Simulation summary

HSE12s gives Al3BSb2As2 [Amm2] a mixing enthalpy with respect to Amm2 Al3BSb4 and Amm2 Al3BAs4 of 47.40 meV atom⁻¹.